Relaxed structures from a DFT study of interstitial O near the interface of SiO2 on the polar faces of Al0.25Ga0.75N

They can include metastable forms and reference structures, such as a clean host or a free molecule. Learned potentials proposed many of the starting structures, and made any amorphous part.

A periodic cell (Al20Ga59H6N75O74Si33, charge +1, net moment 1 μB), relaxed in HSE06:
267
Lattice="11.4786 0 0 -0.4415 11.4701 0 0.8757 -0.6175 24.9292" pbc="T T T"
N 2.257 8.91 0.126
Ga 4.106 9.351 0.441
N 8.486 7.194 0.467
N 3.301 5.673 0.588
N 0.119 6.429 0.57
N 4.652 11.154 0.554
N 9.4 4.155 0.656
N 6.215 4.886 0.724
N 5.413 7.878 0.66
N 1.892 0.372 0.828
Ga 1.916 7.056 0.778
N 7.783 10.311 0.843
N 10.374 1.119 0.944
N 7.233 1.896 0.883
N 1.039 3.383 0.853
N 10.792 9.548 0.866
N 4.127 2.683 0.955
Ga 8.016 5.401 1.222
Ga 10.308 7.698 1.223
Ga 3.735 0.844 1.331
Ga 11.159 4.699 1.299
Ga 7.196 8.502 1.317
Al 1.096 10.031 1.298
Ga 6.807 0.081 1.386
Al 0.604 1.634 1.45
Ga 9.025 2.393 1.41
Ga 2.787 3.978 1.411
Al 4.973 6.159 1.372
Al 9.504 10.839 1.448
Ga 5.906 3.163 1.504
N 2.277 7.625 2.522
N 8.04 5.451 3.222
N 10.299 7.706 3.206
N 1.153 10.008 3.226
N 6.799 0.081 3.32
N 3.751 0.83 3.299
N 0.648 1.639 3.314
N 8.988 2.394 3.35
N 11.161 4.666 3.253
N 4.989 6.229 3.293
N 7.153 8.483 3.263
N 9.467 10.776 3.318
N 5.922 3.204 3.414
N 2.829 3.984 3.354
O 4.209 9.259 3.585
N 1.951 6.925 3.662
Ga 1.961 0.343 3.912
Ga 10.345 1.115 3.934
Ga 1.038 3.433 3.946
Ga 9.39 4.197 3.923
Al 6.336 4.976 3.928
Ga 8.524 7.219 3.898
Ga 10.822 9.492 3.879
Ga 7.689 10.266 3.944
Ga 7.235 1.881 3.986
Ga 4.139 2.644 3.962
Al 3.331 5.656 4.037
Ga 0.077 6.411 3.956
Al 5.459 7.974 3.951
Al 2.461 8.828 3.965
Ga 4.633 11.1 4.019
N 1.962 0.353 5.846
N 6.352 4.971 5.821
N 8.549 7.247 5.848
N 5.453 8.008 5.839
N 10.807 9.51 5.821
N 10.342 1.111 5.866
N 7.216 1.842 5.913
N 4.135 2.647 5.895
N 1.013 3.447 5.877
N 9.464 4.214 5.868
N 3.279 5.725 5.896
N 0.188 6.44 5.896
N 2.443 8.783 5.88
N 7.648 10.307 5.891
N 4.636 11.034 5.944
Al 1.957 6.995 6.423
Al 6.807 0.097 6.527
Ga 3.717 0.851 6.525
Ga 0.633 1.628 6.493
Ga 9.008 2.398 6.471
Ga 5.919 3.188 6.508
Ga 2.794 3.937 6.505
Al 11.2 4.686 6.488
Ga 8.107 5.462 6.53
Ga 10.322 7.75 6.493
Ga 7.211 8.504 6.535
Al 4.185 9.264 6.497
Ga 1.078 10.048 6.498
Ga 9.462 10.78 6.466
Ga 5.054 6.235 6.565
N 1.953 6.964 8.33
N 6.794 0.112 8.41
N 0.671 1.58 8.431
N 9.004 2.387 8.385
N 2.827 3.912 8.424
N 11.206 4.662 8.361
N 10.301 7.776 8.428
N 4.214 9.238 8.398
N 1.088 10.103 8.45
N 9.467 10.769 8.397
N 3.695 0.89 8.464
N 5.888 3.23 8.456
N 8.06 5.445 8.478
N 5.09 6.245 8.534
N 7.167 8.483 8.487
Ga 2.408 8.762 8.927
Ga 10.333 1.102 8.994
Ga 7.236 1.916 9.044
Al 4.141 2.679 8.972
Ga 9.438 4.165 9.04
Ga 3.294 5.687 9.049
Ga 0.146 6.464 8.953
Ga 7.692 10.284 9.029
Al 1.977 0.375 9.08
Ga 1.05 3.387 9.07
Ga 8.543 7.238 9.13
Ga 10.803 9.542 9.107
Ga 4.59 11.047 9.053
Al 6.348 4.951 9.164
Al 5.453 8.011 9.181
N 4.11 2.732 10.8
N 10.323 1.118 10.892
N 9.454 4.108 10.945
N 0.179 6.489 10.875
N 2.384 8.688 10.855
N 7.724 10.294 10.939
N 2.016 0.394 11.022
N 7.279 1.92 10.987
N 1.01 3.311 11.008
N 3.224 5.727 11.027
N 4.555 11.029 11.032
N 6.337 4.934 11.117
N 8.56 7.242 11.063
N 10.854 9.583 11.098
Al 1.898 6.958 11.19
N 5.37 8.082 11.159
Ga 6.82 0.116 11.531
Ga 3.827 1.006 11.523
Ga 11.217 4.678 11.543
Al 0.57 1.54 11.581
Al 9.046 2.372 11.568
Ga 5.845 3.085 11.594
Ga 1.207 10.051 11.593
Ga 9.46 10.835 11.571
Ga 2.77 3.898 11.666
Ga 8.182 5.409 11.683
Ga 7.245 8.543 11.698
Al 3.966 9.336 11.655
Ga 4.992 6.221 11.814
Ga 10.358 7.74 11.757
O 5.093 1.988 13.038
O 2.681 9.733 13.096
O 11.728 0.943 13.19
H 2.823 3.798 13.188
O 6.956 -0.069 13.297
O 9.335 2.136 13.257
O 11.389 5.161 13.275
H 10.566 7.854 13.275
O 8.702 5.254 13.397
O 7.554 8.918 13.461
O 4.981 6.069 13.64
O 9.099 11.044 13.736
Si 10.314 1.085 13.968
Si 7.517 10.41 14.041
Si 10.089 5.246 14.207
Si 5.211 2.282 14.647
O 3.27 7.708 14.664
Si 2.996 9.287 14.674
O 6.377 3.427 14.79
O 4.376 10.068 14.898
Si 4.139 6.367 14.978
O 3.731 2.711 15.133
O 10.171 4.009 15.236
O 3.003 5.23 15.244
O 10.084 6.558 15.192
O 10.641 1.464 15.501
O 5.627 1.027 15.556
O 6.921 10.47 15.554
O 1.162 3.238 15.691
Si 2.696 3.746 15.813
O 1.84 9.573 15.767
Si 5.379 10.926 15.827
O 7.741 5.589 15.909
Si 11.078 2.957 16.019
Si 7.118 4.075 16.086
O 5.041 6.576 16.349
Si 8.929 6.669 16.297
O 8.594 8.259 16.527
O 10.857 9.663 16.589
O 8.141 3.018 16.754
Si 0.906 9.412 17.092
O 5.928 4.268 17.172
Si 9.43 9.399 17.329
O 4.892 10.584 17.319
O 3 3.77 17.378
O 10.632 3.063 17.585
O 8.577 10.75 17.624
Si 5.58 5.763 17.679
O 9.448 6.19 17.756
O 1.015 7.952 17.837
Si 9.079 2.974 18.084
O 1.351 10.569 18.157
O 6.903 6.274 18.521
Si 3.107 4.619 18.722
O 4.369 5.636 18.734
O 9.864 8.928 18.824
Si 5.361 -0.416 18.856
Si 8.451 0.057 18.948
O 8.894 1.595 18.883
O 1.79 5.547 18.89
Si 8.418 5.778 18.933
O 4.452 0.917 19.059
O 8.588 4.17 19.08
O 6.875 -0.008 19.154
Si 1.351 7.074 19.178
Si 1.631 -0.35 19.68
O 4.451 9.759 19.733
O 3.334 3.452 19.808
O 2.065 1.188 19.914
O 2.606 7.815 19.87
Si 3.543 1.869 20.021
O 11.148 10.906 20.149
O 11.578 6.915 20.224
Si 9.927 9.86 20.153
O 8.906 6.5 20.297
O 8.614 10.774 20.255
Si 3.237 9.113 20.579
O 2.104 10.252 20.683
Si 10.198 7.153 21.018
O 10.038 8.741 21.299
O 4.308 1.884 21.447
O 5.77 -0.254 22.025
O 3.571 8.649 22.11
Si 5.206 1.158 22.538
O 10.148 6.509 22.556
O 5.342 4.065 23.124
O 1.424 7.354 23.119
O 11.443 4.223 23.194
O 2.74 4.805 23.242
O 7.46 6.27 23.288
Si 2.531 8.479 23.344
O 6.435 1.854 23.356
O 10.164 1.87 23.398
O 8.75 4.055 23.366
O 4.796 6.512 23.399
O 8.297 -0.552 23.503
Ga 1.099 5.579 23.515
O 8.646 8.349 23.532
O 5.91 8.704 23.516
O 1.882 9.968 23.468
Ga 6.114 10.537 23.464
O 1.535 0.978 23.572
O 4.109 0.655 23.688
Ga 7.002 3.636 23.7
Si 4.233 5.011 23.714
Si 8.994 6.779 23.654
O 10.39 10.306 23.678
Si 10.185 3.425 23.766
Si 6.211 7.156 23.799
Ga 11.28 0.579 23.893
Si 2.691 -0.027 23.999
Si 8.903 9.847 24.013
H 8.086 1.249 24.79
H 1.936 2.717 24.759
H 11.613 9.046 24.777
H 5.091 2.075 24.871

A periodic cell (Al20Ga59H6N75O74Si33, charge +1, net moment 1 μB), relaxed in HSE06:
267
Lattice="11.4786 0 0 -0.4415 11.4701 0 0.8757 -0.6175 24.9292" pbc="T T T"
N 5.196 11.45 0.148
N 2.136 8.731 0.284
Ga 3.969 9.163 0.374
N 8.479 7.188 0.477
N 5.429 7.871 0.635
N 9.44 4.206 0.685
N 6.226 4.889 0.744
N 3.289 5.709 0.718
N 0.139 6.441 0.689
N 7.846 10.355 0.777
N 1.839 0.396 0.873
N 10.385 1.148 0.943
N 7.35 2.058 0.888
N 1.05 3.392 0.876
N 10.772 9.542 0.887
N 4.198 10.91 0.868
N 4.135 2.639 0.991
Ga 8.022 5.409 1.247
Ga 10.285 7.702 1.249
Ga 1.888 6.988 1.253
Ga 7.196 8.555 1.282
Al 1.061 10.038 1.288
Ga 7.04 0.247 1.367
Ga 9.108 2.472 1.446
Ga 2.805 3.965 1.441
Ga 11.176 4.712 1.354
Al 5.011 6.161 1.387
Al 9.534 10.864 1.442
Ga 3.591 0.881 1.518
Al 0.589 1.657 1.48
Ga 5.911 3.174 1.522
N 8.034 5.465 3.241
N 1.989 7.039 3.244
N 10.273 7.726 3.222
N 7.136 8.516 3.237
N 1.149 9.981 3.209
N 6.789 0.111 3.273
N 0.634 1.648 3.342
N 11.184 4.706 3.297
N 5.004 6.246 3.287
N 9.455 10.805 3.314
N 3.695 0.88 3.422
N 8.996 2.429 3.378
N 5.906 3.219 3.43
N 2.816 4.011 3.373
O 4.117 9.203 3.516
Al 6.324 4.993 3.938
Al 3.263 5.763 3.927
Ga 0.17 6.496 3.896
Ga 8.505 7.239 3.898
Al 5.439 7.988 3.922
Al 2.387 8.756 3.944
Ga 10.793 9.502 3.873
Ga 7.673 10.286 3.932
Ga 4.601 11.08 3.946
Ga 1.919 0.325 3.957
Ga 10.331 1.134 3.958
Ga 7.227 1.909 3.994
Ga 4.125 2.696 4.013
Ga 1.036 3.446 3.969
Ga 9.402 4.24 3.951
N 6.329 4.984 5.828
N 3.235 5.77 5.824
N 8.524 7.262 5.848
N 5.433 8.026 5.812
N 2.399 8.745 5.847
N 10.78 9.522 5.816
N 1.93 0.342 5.876
N 10.323 1.122 5.883
N 7.197 1.851 5.916
N 4.119 2.67 5.932
N 0.998 3.453 5.894
N 9.445 4.232 5.888
N 0.192 6.463 5.86
N 7.626 10.321 5.877
N 4.613 11.024 5.894
Al 6.776 0.1 6.512
Ga 3.701 0.852 6.508
Ga 0.614 1.636 6.511
Ga 8.989 2.411 6.478
Ga 5.906 3.203 6.52
Ga 2.778 3.977 6.49
Al 11.188 4.708 6.475
Ga 8.082 5.48 6.535
Ga 5.015 6.252 6.532
Al 1.929 6.987 6.454
Ga 10.305 7.754 6.475
Ga 7.186 8.518 6.526
Al 4.152 9.262 6.467
Ga 1.05 10.034 6.501
Ga 9.437 10.789 6.469
N 1.931 6.966 8.345
N 6.766 0.116 8.397
N 0.651 1.586 8.443
N 8.98 2.392 8.39
N 2.809 3.93 8.414
N 11.186 4.676 8.353
N 10.279 7.779 8.417
N 4.183 9.241 8.376
N 1.066 10.099 8.45
N 9.443 10.772 8.398
N 3.675 0.891 8.451
N 5.871 3.237 8.463
N 8.037 5.454 8.481
N 5.062 6.252 8.513
N 7.14 8.491 8.479
Ga 2.386 8.766 8.934
Ga 10.31 1.107 8.996
Ga 7.213 1.917 9.045
Al 4.117 2.685 8.959
Ga 9.418 4.173 9.035
Ga 0.118 6.471 8.962
Ga 7.664 10.291 9.026
Ga 4.564 11.049 9.048
Al 1.96 0.377 9.077
Ga 1.031 3.399 9.064
Ga 3.278 5.692 9.058
Ga 8.518 7.247 9.126
Ga 10.778 9.543 9.107
Al 6.323 4.961 9.159
Al 5.425 8.016 9.168
N 4.084 2.734 10.789
N 10.297 1.119 10.893
N 9.432 4.109 10.94
N 0.154 6.493 10.881
N 2.361 8.691 10.86
N 7.696 10.297 10.937
N 1.996 0.395 11.021
N 7.253 1.92 10.989
N 0.988 3.313 11.002
N 3.201 5.73 11.031
N 4.531 11.028 11.027
N 6.311 4.938 11.113
N 8.535 7.247 11.061
N 10.829 9.585 11.098
Al 1.874 6.96 11.196
N 5.343 8.082 11.153
Ga 6.793 0.116 11.536
Ga 3.808 1.01 11.53
Ga 11.194 4.676 11.541
Al 0.546 1.54 11.577
Al 9.022 2.373 11.568
Ga 5.816 3.086 11.586
Ga 1.182 10.055 11.595
Ga 9.433 10.836 11.571
Ga 2.746 3.897 11.664
Ga 8.158 5.41 11.676
Ga 7.217 8.546 11.698
Al 3.942 9.338 11.66
Ga 4.968 6.221 11.819
Ga 10.331 7.743 11.761
O 5.048 1.963 13.028
O 2.66 9.728 13.105
O 11.7 0.932 13.184
H 2.803 3.793 13.185
O 6.927 -0.066 13.304
O 9.31 2.13 13.255
O 11.369 5.143 13.276
H 10.537 7.852 13.28
O 8.681 5.236 13.389
O 7.512 8.919 13.464
O 4.953 6.045 13.643
O 9.066 11.037 13.739
Si 10.286 1.075 13.966
Si 7.48 10.408 14.052
Si 10.066 5.224 14.204
Si 5.17 2.248 14.643
O 3.227 7.675 14.644
Si 2.977 9.258 14.678
O 6.343 3.388 14.778
O 4.371 10.014 14.902
Si 4.104 6.343 14.979
O 3.692 2.687 15.126
O 10.144 3.99 15.236
O 10.059 6.536 15.187
O 2.976 5.203 15.26
O 10.614 1.445 15.499
O 5.566 0.991 15.559
O 6.887 10.466 15.569
O 1.131 3.22 15.706
Si 2.667 3.718 15.825
O 1.848 9.55 15.795
O 7.709 5.566 15.892
Si 5.336 10.894 15.851
Si 11.046 2.937 16.025
Si 7.084 4.053 16.068
Si 8.902 6.64 16.289
O 5.002 6.564 16.352
O 8.587 8.234 16.523
O 10.875 9.618 16.603
O 8.105 2.997 16.739
O 5.892 4.249 17.149
Si 0.919 9.367 17.122
Si 9.439 9.363 17.325
O 4.82 10.545 17.336
O 2.979 3.725 17.39
O 10.589 3.034 17.588
O 8.596 10.723 17.602
Si 5.546 5.738 17.673
O 9.415 6.149 17.746
O 1.035 7.9 17.849
Si 9.032 2.944 18.076
O 1.362 10.506 18.209
O 6.872 6.25 18.509
Si 3.094 4.564 18.739
O 4.347 5.594 18.738
O 9.86 8.891 18.823
Si 8.434 0.009 18.92
O 8.832 1.56 18.864
O 1.776 5.49 18.918
Si 8.383 5.747 18.925
Si 4.889 10.981 18.888
O 6.863 -0.119 19.119
O 4.457 0.86 19.13
O 8.541 4.137 19.075
Si 1.338 7.019 19.198
Si 1.627 -0.405 19.73
O 3.339 3.398 19.822
O 4.41 9.69 19.778
O 2.576 7.755 19.927
O 2.066 1.132 19.962
Si 3.541 1.82 20.079
O 11.541 6.874 20.208
Si 9.912 9.822 20.153
O 8.601 10.739 20.23
O 11.135 10.864 20.173
O 8.871 6.471 20.285
Si 3.202 9.047 20.648
O 2.075 10.195 20.759
Si 10.169 7.109 21.011
O 10.007 8.7 21.299
O 4.279 1.854 21.518
O 5.848 -0.234 21.907
O 3.514 8.57 22.19
Si 5.249 1.112 22.547
O 10.124 6.453 22.534
O 1.327 7.324 23.141
O 11.468 4.255 23.248
Ga 6.363 10.456 23.18
O 8.101 10.845 23.189
O 6.475 1.858 23.322
O 5.311 4.055 23.294
O 2.741 4.774 23.339
O 7.466 6.252 23.261
O 10.227 1.889 23.423
O 8.769 4.056 23.413
Si 2.477 8.374 23.434
O 1.61 0.939 23.541
O 4.783 6.51 23.46
O 5.9 8.68 23.48
Ga 1.139 5.575 23.649
O 8.699 8.311 23.558
O 1.933 9.892 23.631
O 4.2 0.527 23.709
Ga 7.011 3.624 23.727
Si 9.006 6.73 23.656
O 10.547 10.276 23.699
Si 10.218 3.442 23.802
Si 4.208 5.031 23.845
Si 6.228 7.137 23.781
Ga 11.346 0.586 23.886
Si 9.038 9.823 23.938
Si 2.744 -0.059 24.038
H 8.175 1.388 24.798
H 1.943 2.738 24.781
H 11.59 9.048 24.799
H 5.077 1.974 24.906

A periodic cell (Al20Ga59H6N75O74Si33), relaxed in HSE06:
267
Lattice="11.4786 0 0 -0.4415 11.4701 0 0.8757 -0.6175 24.9292" pbc="T T T"
N 2.226 8.827 0.236
N 8.513 7.184 0.472
N 4.676 11.15 0.505
N 5.473 7.893 0.639
Ga 4.092 9.328 0.618
N 9.42 4.157 0.694
N 6.25 4.89 0.749
N 3.306 5.735 0.722
N 0.176 6.455 0.702
N 7.799 10.324 0.838
N 1.915 0.382 0.852
N 7.249 1.904 0.881
N 1.056 3.393 0.867
N 10.787 9.566 0.872
N 10.391 1.129 0.95
N 4.144 2.692 0.961
Ga 8.042 5.408 1.246
Ga 10.314 7.716 1.245
Ga 3.77 0.837 1.322
Ga 11.176 4.705 1.341
Ga 1.943 7.057 1.254
Ga 7.227 8.51 1.305
Al 1.103 10.038 1.313
Ga 6.811 0.085 1.367
Ga 9.037 2.396 1.423
Ga 2.806 3.984 1.436
Al 5.031 6.184 1.381
Al 0.623 1.641 1.458
Ga 5.922 3.167 1.508
Al 9.508 10.852 1.452
O 3.486 9.15 2.387
N 8.049 5.45 3.242
N 10.291 7.719 3.223
N 1.075 9.99 3.239
N 6.801 0.104 3.312
N 3.748 0.848 3.297
N 0.652 1.641 3.324
N 11.185 4.692 3.288
N 5.026 6.224 3.288
N 1.97 7.004 3.264
N 7.194 8.478 3.26
N 9.444 10.798 3.323
N 8.999 2.412 3.362
N 5.925 3.203 3.42
N 2.827 4.005 3.369
N 4.219 9.254 3.636
Ga 1.963 0.32 3.895
Ga 10.346 1.124 3.934
Ga 1.046 3.438 3.947
Ga 9.411 4.216 3.93
Al 6.336 4.97 3.926
Al 3.271 5.762 3.92
Ga 0.18 6.479 3.887
Ga 8.543 7.216 3.902
Al 2.369 8.756 3.902
Ga 10.778 9.505 3.883
Ga 7.671 10.274 3.933
Ga 7.241 1.886 3.98
Ga 4.133 2.661 3.955
Al 5.517 7.934 3.953
Ga 4.626 11.108 4.017
N 1.953 0.342 5.84
N 6.339 4.972 5.823
N 3.246 5.764 5.825
N 5.454 8.015 5.84
N 10.773 9.514 5.83
N 10.334 1.115 5.871
N 7.208 1.842 5.915
N 4.125 2.654 5.895
N 1.007 3.446 5.88
N 9.454 4.218 5.878
N 0.193 6.449 5.863
N 8.538 7.247 5.858
N 2.381 8.733 5.856
N 7.631 10.312 5.891
N 4.62 11.036 5.957
Al 1.931 6.982 6.442
Al 4.143 9.252 6.45
Al 6.789 0.096 6.522
Ga 3.703 0.854 6.511
Ga 0.63 1.625 6.479
Ga 8.999 2.402 6.464
Ga 5.91 3.188 6.497
Ga 2.791 3.965 6.461
Al 11.195 4.697 6.46
Ga 8.092 5.465 6.525
Ga 5.025 6.239 6.528
Ga 10.316 7.743 6.472
Ga 7.203 8.51 6.533
Ga 1.056 10.033 6.472
Ga 9.441 10.786 6.461
N 11.194 4.666 8.345
N 1.939 6.955 8.346
N 6.781 0.112 8.409
N 0.66 1.581 8.423
N 8.991 2.387 8.383
N 2.821 3.92 8.396
N 10.288 7.771 8.419
N 4.19 9.232 8.372
N 1.072 10.1 8.437
N 9.45 10.771 8.398
N 3.68 0.891 8.458
N 5.877 3.229 8.451
N 8.047 5.445 8.478
N 5.073 6.243 8.514
N 7.153 8.485 8.489
Ga 0.126 6.461 8.948
Ga 2.392 8.764 8.912
Ga 10.322 1.105 8.981
Ga 7.223 1.916 9.035
Al 4.127 2.682 8.951
Ga 1.043 3.392 9.043
Ga 9.428 4.166 9.024
Ga 3.288 5.681 9.041
Ga 7.675 10.286 9.023
Ga 4.573 11.041 9.028
Al 1.962 0.372 9.059
Al 6.333 4.952 9.148
Ga 8.529 7.238 9.12
Ga 10.787 9.539 9.087
Al 5.434 8.01 9.157
N 4.096 2.731 10.786
N 2.37 8.689 10.847
N 10.309 1.119 10.884
N 9.443 4.106 10.935
N 0.164 6.487 10.871
N 7.707 10.294 10.936
N 1.998 0.389 11.008
N 7.266 1.919 10.982
N 1 3.31 10.988
N 3.213 5.724 11.022
N 4.541 11.024 11.018
N 6.323 4.933 11.108
N 8.546 7.241 11.059
N 5.354 8.08 11.148
N 10.837 9.58 11.086
Al 1.886 6.956 11.163
Ga 6.802 0.116 11.524
Ga 3.809 1 11.491
Ga 11.206 4.673 11.528
Al 0.556 1.541 11.564
Al 9.033 2.371 11.557
Ga 5.83 3.083 11.583
Al 3.952 9.334 11.65
Ga 1.188 10.048 11.567
Ga 9.445 10.834 11.55
Ga 2.756 3.894 11.655
Ga 8.169 5.406 11.67
Ga 10.344 7.738 11.748
Ga 7.228 8.542 11.69
Ga 4.98 6.22 11.804
O 5.086 1.989 13.032
O 2.692 9.72 13.099
O 11.717 0.948 13.178
O 9.321 2.135 13.248
H 2.804 3.786 13.177
O 6.941 -0.069 13.293
O 11.379 5.143 13.266
H 10.555 7.852 13.267
O 8.692 5.244 13.386
O 7.533 8.919 13.457
O 4.973 6.064 13.633
O 9.085 11.043 13.733
Si 10.302 1.082 13.955
Si 7.502 10.411 14.037
Si 10.079 5.234 14.195
Si 5.204 2.27 14.641
O 3.263 7.696 14.672
Si 2.998 9.277 14.678
O 6.372 3.414 14.789
O 4.379 10.05 14.918
Si 4.134 6.356 14.974
O 3.724 2.701 15.13
O 10.164 4.002 15.232
O 2.998 5.218 15.238
O 10.078 6.547 15.179
O 10.633 1.457 15.489
O 5.611 1.016 15.559
O 6.917 10.473 15.555
O 1.156 3.229 15.69
Si 2.691 3.736 15.811
O 1.848 9.567 15.777
Si 5.373 10.917 15.848
O 7.738 5.58 15.901
Si 11.07 2.948 16.014
Si 7.116 4.066 16.081
O 5.038 6.56 16.345
Si 8.929 6.659 16.289
O 8.608 8.252 16.523
O 10.877 9.657 16.607
O 8.139 3.007 16.745
Si 0.927 9.401 17.113
O 5.929 4.256 17.169
Si 9.444 9.389 17.335
O 4.894 10.57 17.342
O 2.998 3.763 17.375
O 10.624 3.047 17.579
O 8.584 10.737 17.625
Si 5.579 5.75 17.677
O 9.449 6.171 17.743
O 1.037 7.938 17.849
Si 9.07 2.96 18.08
O 1.383 10.549 18.183
O 6.906 6.266 18.508
Si 3.11 4.6 18.726
O 4.373 5.619 18.733
O 9.869 8.915 18.828
Si 5.363 -0.453 18.892
O 8.879 1.581 18.876
O 1.797 5.531 18.896
Si 8.42 5.77 18.927
Si 8.456 0.036 18.954
O 4.468 0.889 19.09
O 8.582 4.159 19.071
O 6.884 -0.055 19.17
Si 1.359 7.057 19.197
Si 1.656 -0.377 19.712
O 3.344 3.428 19.8
O 4.444 9.726 19.77
O 2.089 1.161 19.948
O 2.608 7.793 19.902
Si 3.565 1.851 20.052
O 11.163 10.887 20.149
O 11.571 6.895 20.214
Si 9.942 9.843 20.161
O 8.907 6.495 20.281
O 8.636 10.767 20.257
Si 3.24 9.076 20.644
O 2.108 10.222 20.728
Si 10.199 7.13 21.026
O 10.052 8.722 21.299
O 4.34 1.901 21.465
O 5.792 -0.242 22.033
O 3.559 8.595 22.168
O 10.132 6.475 22.54
Si 5.243 1.168 22.558
O 1.395 7.345 23.148
O 6.479 1.888 23.334
O 5.318 4.069 23.3
O 11.478 4.283 23.294
O 2.759 4.774 23.341
O 7.465 6.263 23.291
O 10.221 1.906 23.401
O 8.782 4.073 23.397
Si 2.546 8.409 23.44
O 5.995 8.689 23.386
O 8.309 -0.558 23.491
O 4.794 6.529 23.457
O 8.708 8.338 23.548
O 1.951 9.929 23.545
Ga 6.119 10.494 23.468
O 1.565 0.942 23.567
O 4.136 0.664 23.7
Ga 7.025 3.664 23.733
Ga 1.174 5.602 23.668
Si 9.001 6.758 23.658
O 10.404 10.323 23.664
Si 10.22 3.452 23.808
Si 4.223 5.061 23.849
Si 6.223 7.186 23.798
Ga 11.304 0.588 23.902
Si 2.728 -0.042 24.022
Si 8.919 9.85 24.005
H 8.099 1.261 24.787
H 1.954 2.745 24.773
H 11.608 9.054 24.783
H 5.093 2.107 24.876
